interstitially dissolved N in the subsurface region of NiSi(010) terminated by Ni and Si (b<a<c axes, N at 1.7 atoms per nm², lowest-energy site in the 2.15–4.3 Å depth range) was studied in r2SCAN+rVV10 on rescaled rev-vdW-DF2 geometries (remark: the same calculation in rev-vdW-DF2 missed its lab check on pure metals; run without spin, though it may be magnetic), where its E_abs(N) vs. NH3(g) − 3/2 H2(g) (exothermic if < 0) equals 2.53 eV and its relative energy vs. surface N equals 2.77 eV.
interstitially dissolved F in the subsurface region of Ti5Si3(0001) terminated by Si and Ti (2.1 fluorine atoms per nm², in the most stable of the sites lying 2.15 to 4.3 Å under the surface) was studied in rev-vdW-DF2 (remark: this method missed its lab check on pure metals), where its reaction energy for HF(g) → F(absorbed) + ½ H2(g) (negative if exothermic) equals -1.48 eV.
subsurface interstitial C under the ferromagnetic Ni(111) surface (C coverage of 2.1 atoms/nm², most favorable site at most 2.15 Å beneath the surface) was studied in BEEF-vdW on rescaled rev-vdW-DF2 geometries (remark: the same calculation in rev-vdW-DF2 missed its lab check on pure metals), where its E_abs (C reference: CH4(g) − 2 H2(g), exothermic if < 0) equals 1.73 eV and its relative energy vs. surface C equals -0.49 eV.
Si absorbed interstitially beneath the N-terminated (10-11) surface of ε-phase TaN (1.2 silicon atoms per nm², in the most stable of the sites lying 2.15 to 4.3 Å under the surface) was studied in BEEF-vdW on rescaled rev-vdW-DF2 geometries (remark: the same calculation in rev-vdW-DF2 missed its lab check on pure metals; a host atom moved far off its site; metastable, as a structure with a displaced host atom lies over 1 eV lower), where its absorption energy (Si taken from solid Si, negative if exothermic) equals 7.47 eV and its relative energy vs. surface Si equals 7.78 eV.
Within RPBE on rescaled rev-vdW-DF2 geometries, subsurface interstitial Cl under the W(110) surface (1.8 Cl atoms/nm², most stable site 2.15 to 4.3 Å deep) (remark: the same calculation in rev-vdW-DF2 missed its lab check on pure metals; metastable, as a structure with a displaced host atom lies over 1 eV lower) is found to have a reaction energy for HCl(g) → Cl(absorbed) + ½ H2(g) (negative if exothermic) of 8.79 eV.
interstitial boron in the subsurface region of stepped Ir(211) (B coverage of 1.4 atoms/nm², most favorable site at most 2.15 Å beneath the surface) was studied in RPBE on rescaled rev-vdW-DF2 geometries (remark: the same calculation in rev-vdW-DF2 missed its lab check on pure metals), where its E_abs(B) vs. BH3(g) − 3/2 H2(g) (exothermic if < 0) equals -0.82 eV and its relative energy vs. surface B equals 1.07 eV.